MgRh2In in Cmcm by GGA-PBEsol => calculated bandgap energy 0.0 eV
CdSn4Se5 in I4/m by HSE06 hybrid DFT (remark: doubtful: the cell's symmetry or starting geometry may have kept it from a lower structure) => calculated bandgap energy 0.3 eV
ordered Ba0.5Ca0.5F (11-20) in R-3m, 10.9 Å slab by HSEsol => calculated bandgap energy 0.0 eV
LuVO3 perovskite (100), 5.5 Å slab by HSEsol => calculated bandgap energy 2.3 eV
TiNiAl2 in P4/mmm by PBEsol+DMFT => calculated bandgap energy 0.0 eV
MgZnGa (010) in C2/m, 8.5 Å slab by GGA-PBEsol => calculated bandgap energy 0.0 eV
Sr2LaYO8 in Cm by HSE06 hybrid DFT => calculated bandgap energy 0.0 eV
Co2PtNi3Al6, (100) thin film, ~12 Å thick ({102} of the parent tetragonal lattice), outermost Co replaced by Ru by r2SCAN meta-GGA => calculated bandgap energy 0.0 eV
YAgSn, (10-10) film, about 8 Å thick by HSE06 hybrid DFT => calculated bandgap energy 0.0 eV
BiRhBr6 in C2 by HSE06+D3 => calculated bandgap energy 2.4 eV
FeIr2Ni in I-4m2 by PBEsol+DMFT => calculated bandgap energy 0.0 eV
La4SOSe4 in Amm2 by HSE06 hybrid DFT => calculated bandgap energy 1.2 eV
K2MnCl6 in Fm-3m by HSE06 hybrid DFT => calculated bandgap energy 2.0 eV
SrCa2Te3 (001) in Immm, 13.6 Å slab by HSE12+SOC => calculated bandgap energy 2.3 eV
TaPt2Ni (100) in Pmmn, 8.8 Å slab by HSEsol+SOC => calculated bandgap energy 0.0 eV
CaRuIrSi2 (100) in I-4m2, 8.2 Å slab by GGA-PBEsol => calculated bandgap energy 0.0 eV